Task: estimate the harmonic transition-state theory on rev-vdW-DF2 result for the surface reaction HCOOH_ads → COOH_ads + H_ads on Ru(10-15) with 8.9 × 10¹⁴ cm⁻² of preadsorbed CO (1.35 nm² cell) (remark: this method missed its lab check on clean surfaces' barriers; the layer rearranges into a higher form than its reference, and a lower one may exist; the barrier may be too high, as the path starts above the reactants' lowest state; the search may have missed a lower arrangement of the layer).
Answer: log10 of the forward rate constant in s⁻¹ (200 °C) 8.1, log10 of the forward rate constant in s⁻¹ (300 °C) 8.9, log10 of the forward rate constant in s⁻¹ (400 °C) 9.5 and log10 of the backward rate constant in s⁻¹ (300 °C, per site at unit coverages) 7.6

Task: estimate the harmonic transition-state theory on r²SCAN+rVV10//rev-vdW-DF2 result for the reaction CF2C(O)O* → CF2* + CO2* on Rh(100) (remark: the same calculation in rev-vdW-DF2 missed its lab check on barriers).
Answer: log10 of the forward rate constant in s⁻¹ (200 °C) 4.3, log10 of the forward rate constant in s⁻¹ (300 °C) 6.0, log10 of the forward rate constant in s⁻¹ (400 °C) 7.1 and log10 of the backward rate constant in s⁻¹ (300 °C, per site at unit coverages) 1.4